{"compound": "RuCp2 adsorbed on bare C54-TiSi2(001)", "system": "coverage 0.64 per nm², intact", "method": "r2SCAN+rVV10", "remark": "partly dissociated, with a bond stretched by over 18%; the thin slab distorts; the surface is metastable, as it has a lower form; a bond of the surface opens", "largest Δd(C-H) on adsorption [Å]": 0.026}